We ran PET-OMat-S (machine-learned potential) on Nb2VZn (P4/mmm) and found that its volume is 16 Å³/atom.

We ran r2SCAN meta-GGA on orthorhombic Ba₂SnO₄ (Fddd, orthorhombic) and found that its mean electron effective mass is 0.43 m_e.